First-principles data

| compound | symmetry | system | method | remark | result |
|---|---|---|---|---|---|
| AgGa2AsSe2 | I-4m2 | electrons | r2SCAN + SOC | The undoped crystal's own electrons and holes change the coefficient by 10 μV/K or more up to 10¹⁸ per cm³ at 600 K and up to 10¹⁸ at 900 K, and the second set's often at heavier doping and lower temperature too. Those values hang on the gap, and on giving electrons and holes the same relaxation time. r2SCAN usually makes a gap too narrow. HSE06 gives these bands a gap of 0.84 eV | (S²σ/τ)_max at T = 300 K 1.0 ×10¹⁰ W/(m K² s); (S²σ/τ)_max at T = 600 K 2.8 ×10¹⁰ W/(m K² s); (S²σ/τ)_max at T = 900 K 7.7 ×10¹⁰ W/(m K² s) |
| Cu$_2$FeSn$_3$S$_8$ (copper iron tin sulfide) | R$\bar{3}$m | at a temperature of 300 K | r2SCAN | - | a-axis lattice thermal conductivity 4.1 W m-1 K-1; lattice thermal conductivity κ$_l$ in the b direction 4.1 W m-1 K-1; LTC along the c-axis 2.3 W m-1 K-1 |
| AsOF3 | P1 | - | r2SCAN+rVV10 | - | average phonon frequency of the As atoms 329 cm-1; average phonon frequency of the O atoms 510 cm-1; average phonon frequency of the F atoms 357 cm-1 |
| Sc3VO7 | C2221 | holes | r2SCAN + SOC | - | largest ratio of power factor to scattering time at 300 K with a thermopower of at least 100 μV/K in magnitude 9.3 ×10¹⁰ W/(m K² s) |
| InS | Pnnm | - | r2SCAN | - | constant-volume temperature coefficient of the bandgap at 300 K -0.59 meV/K; fixed-lattice el-ph contribution to ΔE$_g$(ZPR) -95 meV; phonon-induced band gap shift at 300 K (fixed lattice, including zero-point motion) -224 meV |
| intermetallic Ca$_2$PdPt$_2$ | Immm | - | r2SCAN | - | plasma frequency along the a axis 4.0 eV; plasma frequency along the b axis 3.9 eV; Drude plasma energy ħω_p in the c direction 2.8 eV |
| ScHf$_6$N$_8$ (scandium hafnium nitride) | Fm$\bar{3}$m | - | r2SCAN | - | square root of the per-axis mean-square displacement (MSD) of Sc at 0 K 0.035 Å; square root of the per-axis mean-square displacement (MSD) of Hf at 0 K 0.027 Å; square root of the per-axis mean-square displacement (MSD) of N at 0 K 0.050 Å |
| Be$_3$Mn$_4$Si$_3$O$_{12}$Se | P$\bar{4}$3n | at a temperature of 300 K | r2SCAN+U | - | phonon thermal conductivity (κ$_{ph}$) 10 W m-1 K-1; k$_L$ (no isotope scattering) 10 W m-1 K-1; κ$_L$ at 100 nm grain size 4.5 W m-1 K-1; phononic thermal diffusivity 4.7 mm²/s; ρc_v 2.15 MJ/(m³ K); heat-capacity-weighted phonon–phonon linewidth in per cent of frequency 1.1 |
| Li$_2$ZnGe (lithium zinc germanide) | F$\bar{4}$3m | - | HSE06 | - | optical dielectric constant 20.3; optical index n 4.51; double refraction 0.000; reflectance R (hν < E$_g$) 0.406; electronic polarizability 11.7 Å³ per formula unit |
| BiSnSbO$_6$ | P$\bar{3}$1c | - | r2SCAN | - | average phonon frequency of the Bi atoms 91 cm-1; average phonon frequency of the Sn atoms 210 cm-1; average phonon frequency of the Sb atoms 237 cm-1; average phonon frequency of the O atoms 436 cm-1 |
| Ba$_2$ScO$_3$F | I4mm | - | r2SCAN | signs depend on the cell's orientation | r$_{33}$^ion -2.96 pm/V; r$_{51}$^ion -1.65 pm/V; r$_{13}$^ion -0.96 pm/V |
| ZrO(SeO$_4$) | C2/c | - | HSE06 | - | optical dielectric constant 3.23; optical index n 1.80; double refraction 0.250; reflectance R (hν < E$_g$) 0.081; electronic polarizability 10.6 Å³ per formula unit |